1. the aqueous cleavage of the Si-Si bond of SiH3-SiH3 (a cluster model of silicon) by HF2⁻, 2 further explicit waters, etchant at 1 mol/L, a second alternative to the lowest path found, associative path: ωB97M-V/SMD//B3LYP-D4 (remark: this method missed its lab check) Gibbs energy of activation at 25 °C taken as the largest increase from the reactants or any preceding minimum 94.4 kJ/mol
2. bixbyite scandium(III) oxide, interstitial H ($\mathrm{H_{i}}$) diffusion, path: the lowest for long-range travel, charge -1: PBEsol (remark: not checked against measurements) E$_m$ 1.42 eV